Formula  Method  Remark  Result
surface reaction CHC* + O* ⟶ C2* + OH* on the Rh(211) slab  harmonic transition-state theory on r2SCAN+rVV10//rev-vdW-DF2  the same calculation in rev-vdW-DF2 missed its lab check on barriers; the slab's lower magnetic state isn't used  log10 of the forward rate constant in s⁻¹ (200 °C, per site at unit coverages) -7.9; log10 of the forward rate constant in s⁻¹ (300 °C, per site at unit coverages) -4.2; log10 of the forward rate constant in s⁻¹ (400 °C, per site at unit coverages) -1.5; log10 of the backward rate constant in s⁻¹ (300 °C, per site at unit coverages) -2.9
surface reaction CH2* + O* ⟶ CH* + OH* on the Mo(111) slab  harmonic transition-state theory on rev-vdW-DF2  this method missed its lab check on barriers  log10 of the forward rate constant in s⁻¹ (200 °C, per site at unit coverages) 6.7; log10 of the forward rate constant in s⁻¹ (300 °C, per site at unit coverages) 7.7; log10 of the forward rate constant in s⁻¹ (400 °C, per site at unit coverages) 8.4; log10 of the backward rate constant in s⁻¹ (300 °C, per site at unit coverages) 8.7
cyclo[CCHCHCHCHCH](ads) + O(ads) → cyclo[CCCHCHCHCH](ads) + OH(ads) on Ru(0001)  harmonic transition-state theory on RPBE//rev-vdW-DF2  -  log10 of the forward rate constant in s⁻¹ (200 °C, per site at unit coverages) -4.8; log10 of the forward rate constant in s⁻¹ (300 °C, per site at unit coverages) -1.7; log10 of the forward rate constant in s⁻¹ (400 °C, per site at unit coverages) 0.5; log10 of the backward rate constant in s⁻¹ (300 °C, per site at unit coverages) 2.1
IrCl3* + Si(CH3)3* → IrCl2* + SiCl(CH3)3* on Ir(111)  harmonic transition-state theory on rev-vdW-DF2  this method missed its lab check on barriers  log10 of the forward rate constant in s⁻¹ (200 °C, per site at unit coverages) -2.3; log10 of the forward rate constant in s⁻¹ (300 °C, per site at unit coverages) 0.4; log10 of the forward rate constant in s⁻¹ (400 °C, per site at unit coverages) 2.3
the reaction SiCl2* → SiCl* + Cl* on Si-terminated hexagonal MoSi2(10-11)  harmonic transition-state theory on r2SCAN+rVV10//rev-vdW-DF2  the same calculation in rev-vdW-DF2 missed its lab check on barriers; the saddle has no imaginary mode on a rigid slab; the surface itself rearranges  log10 of the forward rate constant in s⁻¹ (200 °C) 9.6; log10 of the forward rate constant in s⁻¹ (300 °C) 10.0; log10 of the forward rate constant in s⁻¹ (400 °C) 10.3; log10 of the backward rate constant in s⁻¹ (300 °C, per site at unit coverages) 5.2; log10 of the reaction probability per collision from the gas (300 °C) 0.0
the reaction CH3CH(CH2)NC(CH3)N* → CH3C(N)NCH(CH2)CH2* + H* on Al/Co-terminated CoAl(110)  harmonic transition-state theory on RPBE//rev-vdW-DF2  -  log10 of the forward rate constant in s⁻¹ (200 °C) 0.6; log10 of the forward rate constant in s⁻¹ (300 °C) 2.8; log10 of the forward rate constant in s⁻¹ (400 °C) 4.3; log10 of the backward rate constant in s⁻¹ (300 °C, per site at unit coverages) 3.8
reaction AlH(N(CH3)2)2* → AlH(N(CH3)2)* + N(CH3)2* on Al-terminated RuAl(100)  harmonic transition-state theory on RPBE//rev-vdW-DF2  -  log10 of the forward rate constant in s⁻¹ (200 °C) 0.3; log10 of the forward rate constant in s⁻¹ (300 °C) 2.7; log10 of the forward rate constant in s⁻¹ (400 °C) 4.3; log10 of the backward rate constant in s⁻¹ (300 °C, per site at unit coverages) 8.6; log10 of the reaction probability per collision from the gas (300 °C) -0.9
MoCl3(ads) → MoCl2(ads) + Cl(ads) on Si-terminated Mo5Si3(110)  harmonic transition-state theory on rev-vdW-DF2  this method missed its lab check on barriers  log10 of the forward rate constant in s⁻¹ (200 °C) 5.7; log10 of the forward rate constant in s⁻¹ (300 °C) 6.8; log10 of the forward rate constant in s⁻¹ (400 °C) 7.6; log10 of the backward rate constant in s⁻¹ (300 °C, per site at unit coverages) 5.3
bromine transfer from adsorbed SiBr2Cl to the Si-terminated TiSi(210) surface (b < c < a setting) to form adsorbed SiBrCl  harmonic transition-state theory on optB88-vdW//rev-vdW-DF2  the same calculation in rev-vdW-DF2 missed its lab check on barriers  log10 of the forward rate constant in s⁻¹ (200 °C) 12.0; log10 of the forward rate constant in s⁻¹ (300 °C) 12.1; log10 of the forward rate constant in s⁻¹ (400 °C) 12.2; log10 of the backward rate constant in s⁻¹ (300 °C, per site at unit coverages) 10.4
the reaction CHNH* → CH* + NH* on Ni(111)  harmonic transition-state theory on RPBE//rev-vdW-DF2  -  log10 of the forward rate constant in s⁻¹ (200 °C) 3.6; log10 of the forward rate constant in s⁻¹ (300 °C) 5.3; log10 of the forward rate constant in s⁻¹ (400 °C) 6.4; log10 of the backward rate constant in s⁻¹ (300 °C, per site at unit coverages) 1.3
CH3C(O)2N* dissociation to CH3C(O)O* + N* at the (111) surface of copper  harmonic transition-state theory on r2SCAN+rVV10//rev-vdW-DF2  the same calculation in rev-vdW-DF2 missed its lab check on barriers  log10 of the forward rate constant in s⁻¹ (200 °C) 9.9; log10 of the forward rate constant in s⁻¹ (300 °C) 10.5; log10 of the forward rate constant in s⁻¹ (400 °C) 11.0; log10 of the backward rate constant in s⁻¹ (300 °C, per site at unit coverages) 1.8
TiI(a) → Ti(a) + I(a) dissociation step on the Al-terminated Al3Ti(110) facet  harmonic transition-state theory on rev-vdW-DF2  this method missed its lab check on barriers  log10 of the forward rate constant in s⁻¹ (200 °C) 3.4; log10 of the forward rate constant in s⁻¹ (300 °C) 4.9; log10 of the forward rate constant in s⁻¹ (400 °C) 6.0; log10 of the backward rate constant in s⁻¹ (300 °C, per site at unit coverages) 11.4
splitting of CH3NCCH2* into CH3N* + CH2C* on the mixed aluminum/nickel-terminated NiAl(110) surface  harmonic transition-state theory on r2SCAN+rVV10//rev-vdW-DF2  the same calculation in rev-vdW-DF2 missed its lab check on barriers  log10 of the forward rate constant in s⁻¹ (200 °C) 1.0; log10 of the forward rate constant in s⁻¹ (300 °C) 3.1; log10 of the forward rate constant in s⁻¹ (400 °C) 4.6; log10 of the backward rate constant in s⁻¹ (300 °C, per site at unit coverages) 1.7; log10 of the reaction probability per collision from the gas (300 °C) 0.0
the reaction Mo(NH3)I* → Mo(NH3)* + I* on Mo/N-terminated β-Mo2N(001)  harmonic transition-state theory on r2SCAN+rVV10//rev-vdW-DF2  the same calculation in rev-vdW-DF2 missed its lab check on barriers  log10 of the forward rate constant in s⁻¹ (200 °C) 11.9; log10 of the forward rate constant in s⁻¹ (300 °C) 11.9; log10 of the forward rate constant in s⁻¹ (400 °C) 11.9; log10 of the backward rate constant in s⁻¹ (300 °C, per site at unit coverages) 10.4
dissociation of adsorbed Ti(NH)Br3 into adsorbed Ti(NH)Br2 and Br on the N/Ti-terminated TiN(100) surface  harmonic transition-state theory on optB88-vdW//rev-vdW-DF2  the same calculation in rev-vdW-DF2 missed its lab check on barriers  log10 of the forward rate constant in s⁻¹ (200 °C) 6.1; log10 of the forward rate constant in s⁻¹ (300 °C) 7.3; log10 of the forward rate constant in s⁻¹ (400 °C) 8.1; log10 of the backward rate constant in s⁻¹ (300 °C, per site at unit coverages) 10.2
splitting of molecularly adsorbed O2 into 2 O adatoms on Al/Ir-terminated IrAl(110)  harmonic transition-state theory on optB88-vdW//rev-vdW-DF2  the same calculation in rev-vdW-DF2 missed its lab check on barriers; it probably has a faster way to split; the saddle is mainly another motion than the bond's breaking  log10 of the forward rate constant in s⁻¹ (200 °C) 12.0; log10 of the forward rate constant in s⁻¹ (300 °C) 12.1; log10 of the forward rate constant in s⁻¹ (400 °C) 12.2; log10 of the backward rate constant in s⁻¹ (300 °C, per site at unit coverages) -26.4; log10 of the reaction probability per collision from the gas (300 °C) 0.0